Computed values

DFT-LDA gives N2NbZr [#156] a volume of 13.7 Å³/atom. r²SCAN+D3(BJ) predicts that Br2Cu2Se [#47] has a volume of 26.3 Å³/atom. LAK predicts that GeO6Si2 [#21] (+0.8% uniaxial strain along [100]) has a calculated smallest direct gap of 5.287 eV. GGA-PBEsol predicts that CoPd2Si6 [Immm] has an energy of formation of -0.39 eV/atom.